Simulation summary

We ran PBEsol on SrCaPt2Ge6 (Amm2) (remark: without LO-TO splitting) and found that its ω_max(Γ) is 252 cm^-1.
When CaZrIr2 (P4/mmm) is calculated with HSE06 (remark: without LO-TO splitting), the ω_max(Γ) is 266 cm^-1.
When Au2HgSnS3Te (Cm) is calculated with PET-MAD-S 1.6 (machine-learned potential), the lowest zone-centre optic mode frequency (negative when imaginary) is 25.36 cm^-1.
When CaMnSi2O6 (R-3) (-3% axial strain along [11-20] at fixed cross-section) is calculated with LDA, the maximum site-projected spin moment is 4.532 μB.
We ran MACE-MPA-0 (machine-learned potential) on MnCo5Sb (P4/mmm) and found that its formation enthalpy is 0.1 eV/atom.
When LiCd2AlS4 (I-42m) is calculated with r2SCAN, the low-frequency dielectric constant is 8.
When Li7O2Cl3 (I4/mmm) is calculated with PBEsol, the formation enthalpy is -1.9 eV/atom.
We ran MS-PBEl on Mg6ZnS2Se5 (R3m) and found that its computed band gap is 2.5 eV.